| Compound | Symmetry | Case | Theory | Remark | Result |
|---|---|---|---|---|---|
| amorphous oxide of In and Zn in the atomic ratio 1:1 | - | In atom (neighbours O at 2.03, 2.07, 2.10, 2.22 and 2.35 Å; H at 2.42 Å; nearest metal Zn at 3.18 Å; 2.42 Å from the defect) at interstitial H (charge 0; as H on metal; nearest metals Zn at 1.6 Å, Zn at 1.9 Å, In at 2.4 Å, Zn at 3.1 Å and Zn at 3.2 Å) | LAK on r2SCAN geometries | a learned potential made the glass; the structure isn't a minimum in HSE06; the isotropic part lacks core polarization; this form is never the stable one in HSE06 | ¹¹⁵In isotropic hyperfine coupling constant -74.0 MHz; smallest-magnitude eigenvalue of the In-115 hyperfine matrix -71.0 MHz; principal value of A(¹¹⁵In) with the second-largest magnitude -75.0 MHz; A_max(¹¹⁵In) (hyperfine principal value of largest magnitude) -77.0 MHz |
| the aqueous oxidation of the Si-Si bond of Si(OH)3-SiH3 (a cluster model of silicon) by H2O2 with HCl | - | 3 further explicit waters, etchant at 1 mol/L, its parts already together, multistep oxidation | ωB97M-V/SMD//B3LYP-D4 | this method missed its lab check | ΔE‡_elec(gas) contribution to ΔG‡ (25 °C) 9.5 kJ/mol; contribution of implicit solvation to the free energy of activation at 25 °C 25.0 kJ/mol; vibrational zero-point term in the activation Gibbs energy at T = 25 °C 1.0 kJ/mol; thermal enthalpy component of the free energy barrier at 25 °C -2.1 kJ/mol; −TΔS‡ at 25 °C 57.0 kJ/mol |
| amorphous InGaZnO4 cooled from the melt at 270 K/ps | - | O atom (bonded to 1 Ga and 2 Zn at 1.82 to 1.97 Å), defect-free, quenched sample 2 | r2SCAN with semicore states | such values missed their lab check; a learned potential made the glass | C_Q(¹⁷O) 4.44 MHz |
| aqueous Ge–Ge bond scission in the Ge model cluster Ge(OH)3–GeH3 by HF | - | 3 further explicit waters, etchant at 1 mol/L, associative path | PBE0-D3(BJ)/SMD//B3LYP-D4 | this method missed its lab check; ωB97M-V's barriers for Ge and SiGe are far above those from measured etch rates | Δ‡G at 25 °C (greatest increase from the reactants or any preceding local minimum) 151.9 kJ/mol; log10 of the Eyring rate constant per bond (s⁻¹) at 25 °C and 1 M etchant -13.8 |
| Li13Sn5 | #164 | r2SCAN structure | LAK | - | ballistic-limit conductance per cross-sectional area, current crossing the (0001) plane 0.213 ×10¹⁵ S/m²; ballistic-limit conductance per cross-sectional area, current crossing the (10-10) plane 0.334 ×10¹⁵ S/m²; ballistic-limit conductance per cross-sectional area, current crossing the (11-20) plane 0.330 ×10¹⁵ S/m²; ballistic-limit conductance per cross-sectional area, current crossing the (10-11) plane 0.325 ×10¹⁵ S/m² |
| bond-breaking step that turns adsorbed CH3C(O)CHC(CH2)O into adsorbed CH3C(O)CHCCH2 plus oxygen adatom on Al/Sc-terminated Al3Sc(111) | - | - | optB88-vdW//rev-vdW-DF2 | not checked against measurements | Δ_rE for separately adsorbed species -1.48 eV |
| adsorbed Au atom (Au_ad) on free-standing monolayer 1T-PtSe2 | - | - | rev-vdW-DF2 | such values missed their lab check | (+/0) donor level above the valence band 0.26 eV; donor ionization energy (+/0) 1.04 eV; vacuum-referenced (+1/0) charge transition level -5.60 eV |
| *NHNH → *NHN + *H over Ru(0001) | - | - | optB88-vdW//rev-vdW-DF2 | not checked against measurements | Δ_rE for separately adsorbed species -0.13 eV |
| zinc-blende InAs | F-43m | interstitial N | HSE | a lower state may be missing; this method missed its lab check on levels | ZPL energy for hole capture by the 0 charge state 0.27 eV |
| gas-phase dissociative attachment (e + CF3CH2CHF2 → CF3⁻ + CHF2CH2) | - | parent molecule: 1,1,1,3,3-pentafluoropropane | PBE0-D3(BJ)//ωB97X-D3(BJ) | not checked against measurements | thermochemical onset at 0 K 2.56 eV |
| H-covered Si(001)-2×1 | - | neutral C atom on Si's site, 2.36 nm² cell | RPBE//r2SCAN+rVV10 | r2SCAN+rVV10 missed its lab check | E(top layer) − E(layer 9) -0.96 eV; E_seg(9→2), negative = favourable -0.49 eV; energy change on moving the atom from the ninth to the third layer, between dimer rows 0.38 eV; segregation energy to the 3rd atomic layer from the 9th, under a dimer row (negative = energetically favored) -0.58 eV; E_seg(9→4), inter-row site, negative = favourable 0.26 eV; segregation energy from the ninth to the fourth atomic layer (under a dimer row), negative if favourable -0.42 eV |
| β-molybdenum disilicide | #180 | Bi substituting for Si | HSE | - | shortest Bi–Mo separation, defect charge 0 2.68 Å; Bi off-site displacement, q = 0 0.03 Å |
| gas-phase reaction Li(OtBu) → Li(OH) + Me2C=CH2 | - | - | PBE0-D3(BJ) | not checked against measurements | heat of reaction at 298 K (ΔH, negative if exothermic) 71.3 kJ/mol; molar reaction entropy Δ_rS_m at 298 K and 1 bar 164 J/(mol K) |
| cobalt impurity at the CSL Σ9 (221)[1-10] symmetric tilt boundary in fcc copper | - | substituting for Cu 2.2 Å from the boundary plane, one solute atom per 0.77 nm² | r²SCAN | this method missed its lab check | ΔE_seg (bulk Cu substitutional reference, negative = exothermic segregation) 0.06 eV |
| the gas-phase dissociation ZnMeF⁺ → ZnF⁺ + CH3 | - | - | ωB97M-V//ωB97X-D3(BJ) | not checked against measurements | E_diss at 0 K 1.98 eV |
| aqueous [Hf(SO4)(OH)2(H2O)3] | - | octahedral, singlet, ligand bound by 1 sulfuryl O; ligand, in any protonation state: sulfate | ωB97M-V/SMD//B3LYP-D4 with 12 explicit outer waters | - | sum of IAO charges on the outer-shell water molecules 0.17 e |
| Ni3InN | Pm-3m | r2SCAN structure | r2SCAN + Boltzmann transport with a constant mean free path | this method missed its lab check | low-field Hall coefficient R_0 at T = 295 K 6.55 ×10⁻¹⁰ m³/C |
| gas-phase abstraction Ir(EtCp)(cod) + CH3 → Ir(cyclo[C(CH2CH2)CHCHCHCH])(cod) + CH4 | - | cod: 1,5-cyclooctadiene | PBE0-D3(BJ)//ωB97X-D3(BJ) | the same calculation in ωB97M-V missed its lab check on transition metals' reaction enthalpies | heat of reaction ΔH at 298 K -17.4 kJ/mol |
| the gas-phase dissociation PdOBr⁺ → PdO⁺ + Br | - | - | ωB97M-V//ωB97X-D3(BJ) | not checked against measurements; a ground state's spin is unsure; spin-contaminated | E_diss at 0 K 1.29 eV |
| reaction Si2Cl6* → 2 SiCl3* on Ni/Si-terminated NiSi(111) precovered with 2.6 Si per nm² | - | 1.16 nm² cell | RPBE//rev-vdW-DF2 | only an estimate, as no saddle converged; the reactant is unbound in this method, so this means little | transition-state energy relative to the adsorbed reactant 1.57 eV |
| wurtzite AlN with Mg on 16.7% of the cation sites and Hf on 16.7% of the cation sites | - | (0001) film at +1% biaxial strain, one quasi-random Al32Mg8Hf8N48 cell | LDA | not checked against measurements | lattice parameter a 3.251 Å; c-axis lattice constant 4.922 Å |
| the reaction Al(C2H5)2(hfac)* → Al(C2H5)(hfac)* + C2H5* on Al-terminated θ-CuAl2(001) | - | hfac: hexafluoroacetylacetonate | rev-vdW-DF2 | the barrier may be too low, as DFT didn't follow the whole path | breaking Al-C bond distance at the TS 2.52 Å; magnitude of the TS imaginary frequency with the slab atoms held fixed 79 cm⁻¹; net atomic Bader charges summed over the adsorbate in the transition state -2.14 e; zero-point energy correction to the forward activation energy -0.03 eV |
| *CH3CH2CHC → *CH3CHCHC + *H over Rh(211) | - | - | optB88-vdW//rev-vdW-DF2 | not checked against measurements | Δ_rE for separately adsorbed species -0.38 eV |
| Al(CH3)/NiAl(110), Al/Ni-terminated surface | - | 0.94 nm² cell | optB88-vdW//rev-vdW-DF2 | not checked against measurements; the surface itself rearranges | mean energy of formation per adsorbate from Al(s), CH4(g) and H2(g) at 10.7 per nm² 0.14 eV |